Formula; Symmetry; Theory; Energy of formation [eV per atom]
YZnGa3; I4mm; r²SCAN; -0.46